formula, system, method, remark, "O 1s binding energy shift in the initial-state approximation, relative to the O mean in the pristine film [eV]", "O 1s BE shift (initial state only, same atom, defective minus pristine) [eV]"
amorphous InGaZnO4 (cooled at 270 K/ps), "O atom (bonded to 2 In and 1 Ga; to 3 In and 1 Ga without the defect; 2.19 Å from the defect) at an O vacancy (charge 0; the missing O was bonded to 2 In and 1 Ga; nearest metals Ga at 1.1 Å, In at 2.0 Å, In at 3.0 Å, Zn at 3.2 Å and In at 3.6 Å)", r²SCAN, not checked against measurements; a learned potential made the glass; includes a lasting rearrangement of the glass; with the core hole its sign may differ, 0.14, -0.24
amorphous In-Ga-O with In:Ga = 1:5, "O atom (bonded to 1 In and 2 Ga; 2.78 Å from the defect) at interstitial H (charge +1; as a hydroxyl; nearest metals In at 2.4 Å, Ga at 2.5 Å, In at 2.6 Å, Ga at 3.0 Å and Ga at 3.4 Å)", r²SCAN, "not checked against measurements; a learned potential made the glass; without the cell's charged background, about 0.2 eV higher per unit of positive charge; with the core hole its sign may differ", -0.07, 0.20
amorphous Ga-Zn-O with Ga:Zn = 1:5, "O atom (bonded to 1 Ga and 2 Zn; 3.19 Å from the defect) at an O vacancy (charge +2; the missing O was bonded to 1 Ga and 3 Zn; nearest metals Zn at 2.1 Å, Zn at 2.2 Å, Zn at 2.3 Å, Ga at 2.4 Å and Zn at 3.5 Å)", r²SCAN, "not checked against measurements; a learned potential made the glass; includes a lasting rearrangement of the glass; without the cell's charged background, about 0.2 eV higher per unit of positive charge; with the core hole its sign may differ", -0.19, 0.02
amorphous In-Ga-Zn-O (In:Ga:Zn = 10:1:1), "O atom (bonded to 4 In; 2.84 Å from the defect) at an O vacancy holding one H (charge -1; as H on metal; the missing O was bonded to 4 In; nearest metals In at 1.7 Å, In at 1.9 Å, In at 2.2 Å, In at 3.1 Å and In at 3.7 Å)", r²SCAN, "not checked against measurements; a learned potential made the glass; it may ionize in a larger cell; metals trap two of the electrons, and in HSE06 such forms are almost never as stable as charge +1; without the cell's charged background, about 0.2 eV higher per unit of positive charge; with the core hole its sign may differ", 0.32, -0.10